{"formula": "rhombohedral HgIn4Sb4S", "sg": "R3m", "case": "+2% strain along [1-100], no Poisson relaxation", "xc": "DFT-r2SCAN", "computed band gap [eV]": 0.00}